Hf9Pd4Pt in P4/mmm by DFT (r2SCAN) => formation energy -0.6 eV per atom
In2Sn2Te3 in R-3m by r2SCAN+rVV10 => formation energy -0.3 eV per atom